Simulation summary

We ran r2SCAN + Landauer transport on the asymmetric 45° grain boundary (11 -2 -9 -8)/(-3 10 -7 -12) in hcp Ru (remark: this method missed its lab check) and found that its Sharvin-corrected specific resistance is 0.733 fΩ m², its ⟨R⟩ for electrons impinging from the (11 -2 -9 -8) grain is 53.0 %, its mean electron reflection probability, (-3 10 -7 -12)-grain side is 56.2 % and its area-normalized Landauer conductance is 0.7448 ×10¹⁵ S/m².
We ran harmonic transition-state theory on rev-vdW-DF2 on the reaction Ti(CH3NCH2)(N(CH3)2)3* → Ti(N(CH3)2)3* + CH3NCH2* on Si-terminated C49-TiSi2(021) (axes a < c < b) (remark: this method missed its lab check on barriers; the saddle has no imaginary mode on a rigid slab; the barrier may be too low, as DFT didn't follow the whole path) and found that its decadic logarithm of the forward rate coefficient in s⁻¹ at 200 °C is -0.5, its decadic logarithm of the forward rate coefficient in s⁻¹ at 300 °C is 1.8, its decadic logarithm of the forward rate coefficient in s⁻¹ at 400 °C is 3.4 and its log₁₀(k_−1/s⁻¹), reverse step, per site with θ = 1 for each reacting adsorbate, T = 300 °C is -0.3.
When free-standing monolayer 2H-MoS2 is calculated with r2SCAN+rVV10 + spin-orbit coupling (remark: such values missed their lab check), the E_V relative to E_vac is -6.12 eV.
We ran transition-state theory on r2SCAN+rVV10 on the reaction Mo(PhEt)2 → Mo(PhEt)* + PhEt* (Mo(PhEt)2 = bis(ethylbenzene)molybdenum) on clean (110) facet of Mo (surface cell area 1.12 nm², p = 10 Pa) (remark: this method missed its lab check on sticking probabilities; a higher saddle may lie on the way; crowded by its periodic images; the adsorbed molecule has a nearly broken bond; the saddle may be that of another motion; with estimated vibrations) and found that its log10 of the forward prefactor in s⁻¹ at 250 °C, with the adsorbed state as the initial state is 15.2 and its log10 k_fwd (k_fwd in s⁻¹, adsorbed reactant) at 250 °C is 6.5.